Computed values

tetragonal MgSc2Se4 (P-42m, #111) | HSE06 | ρ_calc 3.460 g cm⁻³ | average distance from each atom to its closest neighbor 2.575 Å | lattice constant a 5.913 Å | c 5.905 Å | average distance from the Sc site to its 4 nearest neighbors 2.574 Å
trigonal Sc3TiPd12 (P-3m1, #164) | r2SCAN | ρ_calc 9.782 g cm⁻³ | average distance from each atom to its closest neighbor 2.772 Å | lattice constant a 5.598 Å | c 9.131 Å | average distance from the Sc site to its 12 nearest neighbors 2.804 Å
rhombohedral CaCrBr6 (R-3, #148) | r2SCAN | ρ_calc 4.121 g cm⁻³ | average distance from each atom to its closest neighbor 2.549 Å | c 17.81 Å | average Br-site bond length (first coordination sphere) 2.497 Å
tetragonal Ge2OF2 (P42/nmc, #137) | PBEsol | ρ_calc 4.372 g cm⁻³ | average distance from each atom to its closest neighbor 1.961 Å | lattice constant a 7.340 Å | c 5.620 Å | average distance from the Ge site to its 6 nearest neighbors 2.336 Å
orthorhombic CoCuAl2 (Imm2, #44) | PBEsol | ρ_calc 5.872 g cm⁻³ | average distance from each atom to its closest neighbor 2.454 Å | lattice constant a 2.743 Å | lattice constant b 7.706 Å | c 4.722 Å | average distance from the Co site to its 12 nearest neighbors 2.604 Å
tetragonal PtCuAl3 (I4mm, #107) | r2SCAN | ρ_calc 7.893 g cm⁻³ | average distance from each atom to its closest neighbor 2.599 Å | lattice constant a 3.261 Å | c 13.43 Å | average distance from the Pt site to its 14 nearest neighbors 2.851 Å
cubic TiFe4Ir (F-43m, #216), -2.4% uniaxial strain along [001] | PBEsol | ρ_calc 10.89 g cm⁻³ | average distance from each atom to its closest neighbor 2.426 Å | shortest center-to-vertex distance in the Ir coordination polyhedron 2.682 Å | maximum distance from Ir to its first-shell neighbors 2.842 Å | average strain perpendicular to the loading direction 0.828 %
hexagonal SnSi2 (P6422, #181) | PBEsol | ρ_calc 4.760 g cm⁻³ | average distance from each atom to its closest neighbor 2.622 Å | lattice constant a 5.712 Å | c 6.478 Å | average distance from the Sn site to its 10 nearest neighbors 3.108 Å
tetragonal Ti5ZnSn2 (I4/mmm, #139) | r2SCAN | ρ_calc 6.348 g cm⁻³ | average distance from each atom to its closest neighbor 2.860 Å | lattice constant a 4.145 Å | c 16.51 Å | average distance from the Sn site to its 12 nearest neighbors 2.987 Å
TaMo3O8 (R-3) | r2SCAN | ρ_calc 7.800 g cm⁻³ | average distance from each atom to its closest neighbor 2.020 Å | lattice constant a 7.050 Å | c 8.854 Å | average distance from the Mo site to its 6 nearest neighbors 2.071 Å
trigonal TiCuB (P-3m1, #164) | r2SCAN | ρ_calc 5.847 g cm⁻³ | average distance from each atom to its closest neighbor 2.173 Å | lattice constant a 2.986 Å | c 8.992 Å | average distance from the Cu site to its 12 nearest neighbors 2.776 Å
monoclinic PbS2O8 (C2/m, #12) | r2SCAN+rVV10 | ρ_calc 4.627 g cm⁻³ | average distance from each atom to its closest neighbor 1.539 Å | lattice constant a 9.972 Å | c 4.871 Å | β (conventional cell) 104.3 degrees | average distance from the Pb site to its 6 nearest neighbors 2.212 Å